First-principles data

orthorhombic CaVO3 (Pnma)
functional: r2SCAN+U
shear modulus: 100 GPa
elastic modulus (E): 255 GPa

tetragonal Cr$_{2}$B (I4/mcm, no. 140)
functional: r2SCAN
shear modulus: 204.7 GPa
elastic modulus (E): 504 GPa

Hg3S2F2 (I213)
functional: r2SCAN+rVV10
shear modulus: 11 GPa
elastic modulus (E): 30 GPa

Ca2NiWO6 (P21/c)
functional: r2SCAN+U
shear modulus: 79 GPa
elastic modulus (E): 204 GPa

monoclinic Ca$_{2}$CdAs$_{2}$ (Cm, no. 8)
functional: r2SCAN+rVV10
shear modulus: 34 GPa
elastic modulus (E): 85 GPa

orthorhombic MnFe$_{2}$B$_{4}$ (Immm, no. 71)
functional: r2SCAN+rVV10
shear modulus: 173 GPa
elastic modulus (E): 419 GPa

Heusler Co2TiAl (Fm-3m)
functional: r2SCAN
shear modulus: 123 GPa
elastic modulus (E): 299 GPa

tetragonal Zn$_{2}$SiTe$_{4}$ (I$\bar{4}$, no. 82)
functional: r2SCAN+rVV10
shear modulus: 24 GPa
elastic modulus (E): 60 GPa

orthorhombic CrOF (Pmmn, no. 59)
functional: r2SCAN+U+rVV10
shear modulus: 62 GPa
elastic modulus (E): 149 GPa

orthorhombic NiRh$_{5}$Zn$_{6}$ (Immm, no. 71)
functional: r2SCAN
shear modulus: 80 GPa
elastic modulus (E): 210 GPa

tetragonal MgCoO$_{2}$ (P4/mmm, no. 123)
functional: r2SCAN+U
shear modulus: 107 GPa
elastic modulus (E): 267 GPa

trigonal BaSb$_{2}$O$_{6}$ (P$\bar{3}$1m, no. 162)
functional: r2SCAN
shear modulus: 44 GPa
elastic modulus (E): 114 GPa

hexagonal LuPdGa (P$\bar{6}$2m, no. 189)
functional: r2SCAN
shear modulus: 50 GPa
elastic modulus (E): 131 GPa

Ag3SbTe3 (Pnma)
functional: r2SCAN+rVV10
shear modulus: 8 GPa
elastic modulus (E): 22 GPa

YV6Sn4Sb2 (P6/mmm), no spin
functional: r2SCAN
shear modulus: 84.8 GPa
elastic modulus (E): 209 GPa

Ra2GeS4 (Pnma)
functional: r2SCAN+rVV10
shear modulus: 17 GPa
elastic modulus (E): 44 GPa